Simulation summary

1. CuAu-ordered AlGaN2: DFT-PBE volume 11.2 Å³ per atom
2. Al8C3Ge3 (C2/m), on the lattice of Al8C3Si3: PW91 theoretical band gap 0.00 eV
3. tetragonal Cu3S2 (P4mm): WC theoretical band gap 0.00 eV
4. tetragonal Ni3PdFe3Mn (P4mm), uniaxial [110] strain of +0.5%: DFT-PBE mean transverse strain -0.182 %
5. orthorhombic RuSr2O2S2 (Imm2): DFT-r2SCAN density of states within about 0.2 eV of the Fermi level 0.427 states/eV per atom
6. LaYAl2O6 (P4/mmm): DFT-r2SCAN lattice constant a 3.733 Å, lattice constant c 7.466 Å, density 6.027 g/cm³, mean distance to the nearest neighbour 2.010 Å, shortest distance from Y to its first shell of neighbours 2.601 Å, longest distance from Y to its first shell of neighbours 2.640 Å
7. monoclinic NiPd2Pt5Si8 (Pm), uniaxial [010] strain of +2.4%: DFT-PBE volume 15.0 Å³ per atom
8. double perovskite TaGaSr2O6 (Fm-3m), +3% equibiaxial strain in (110): DFT-PBEsol energy relative to the unstrained cell 21.19 meV/atom, mean in-plane stress, positive in tension 9.030 GPa
9. AsTaO4 (Cmmm), at 4.5 GPa: HSE06@PBE theoretical smallest direct gap 1.958 eV
10. Ge7C (P3m1): PET-OMat-S (machine-learned potential) volume 20.9 Å³ per atom
11. Al2BN3, isolated sheet: DFT-r2SCAN (remark: without LO-TO splitting) top optical phonon 1140 cm⁻¹
12. orthorhombic GaInSeTe (Ima2): DFT-PBEsol lattice constant a 6.465 Å, lattice constant b 8.085 Å, lattice constant c 8.063 Å, density 6.164 g/cm³, mean distance to the nearest neighbour 2.700 Å